First-principles data

crystal & system & method & remark & ⁶⁷Zn quadrupole coupling constant (C_Q) [MHz] & EFG asymmetry parameter η \\
\hline
amorphous indium gallium zinc oxide with an atomic ratio of In:Ga:Zn = 2:3:1 & Zn atom (with a share of the trapped electrons; neighbours O at 1.97, 2.00 and 2.10 Å; nearest metal In at 2.54 Å; 1.42 Å from the defect) at an O vacancy (charge 0; the missing O was bonded to 2 In, 1 Ga and 1 Zn; nearest metals Zn at 1.4 Å, In at 1.8 Å, In at 2.3 Å, Ga at 2.7 Å and Ga at 3.8 Å) & LAK on r²SCAN geometries & such values missed their lab check; a learned potential made the glass; the sign means little, as η is near 1 & -18.0 & 0.95 \\